crystal; space group; method; K0 [GPa]
Ba2Au2Sn; Immm; r2SCAN; 45
Ag2AsS2; Pc, no. 7; r2SCAN; 45
Zr6TiAs2; P-62m, no. 189; r2SCAN; 114
La2Pt4InAl3; P-4m2, no. 115; r2SCAN; 120
ordered TiGa0.75Al0.25; Pmmm, no. 47; r2SCAN; 127
AgSnSbSe3; P21/m, no. 11; r2SCAN+rVV10; 29
BaBi4O6Br2; I4/mmm, no. 139; r2SCAN+rVV10; 47
V8Ga3; C2/m; r2SCAN; 143
CoTa2O6; P42/mnm; r2SCAN+U; 207
Ba2CaPtO6; Fm-3m, no. 225; r2SCAN; 121
Y2ScHf3N6; C2/m; r2SCAN; 228
IrPt2Zn6; C2/m, no. 12; r2SCAN; 150
Sc4TiPd5; P4/mmm; r2SCAN; 126
Fe2BP3O12; P63/m, no. 176; r2SCAN+U; 74
CuGa2Te4; P-42m, no. 111; r2SCAN+rVV10; 41
SrLa3Pt8; R3m, no. 160; r2SCAN; 150
Ti6NiTe2; P-62m, no. 189; r2SCAN; 129
Ti5NbNi4; P4/mmm, no. 123; r2SCAN; 159
ordered IrGa0.5Al1.5; Pmc21, no. 26; r2SCAN; 172
PtIn7GeO8; F-43m; r2SCAN; 125
Na2ZrMo3O12; C2/c, no. 15; r2SCAN; 55
ScCo2Ge2; I4/mmm, no. 139; r2SCAN; 121
ScTi2Mn9; R-3m, no. 166; r2SCAN; 69
Sc3Te4; Cmmm, no. 65; r2SCAN+rVV10; 53